DFT results

Within r2SCAN ΔSCF, Cl on O's site next to Cl on O's site in alpha-Al2O3 (R-3c) (charge +2, atom: O with 3 Al at 1.78 to 1.90 Å, 2.2 Å from the defect) (remark: such values missed their lab check) is found to have a ΔEB(O 1s) relative to the perfect crystal of -0.44 eV, an initial-state contribution to the O 1s core-level shift relative to the perfect crystal of -0.43 eV and a core-hole screening component of the oxygen 1s XPS chemical shift vs. the defect-free crystal of -0.01 eV.
An O atom (in C2H5O; bonded to C, and to Si of the surface) of reacted Si(OEt)4 (split into C6H15O3Si (on O) and C2H5O (on Si)) on dehydrated amorphous SiO2 surface exposing strained silicon atoms and bearing 1.4 free OH groups per square nanometer (areal coverage of 0.69 per square nanometer) was studied in r2SCAN ΔSCF on r2SCAN+rVV10 geometries (remark: not checked against measurements; one small patch, and a learned potential made the glass; the surface is metastable, as it has a lower form; other products may be lower), where its O 1s core-level shift (CLS) referenced to O bonded to C and Si in gas-phase tetraethoxysilane equals 0.26 eV, its initial-state part of the O 1s shift (relative to O bonded to C and Si in gaseous Si(OEt)4) equals 1.02 eV and its final-state (screening) part of the O 1s shift (relative to O bonded to C and Si in gaseous Si(OEt)4) equals -0.76 eV.